Ni (Fm-3m) / rev-vdW-DF2 / nearest-neighbour Ni-Ni distance 2.473 Å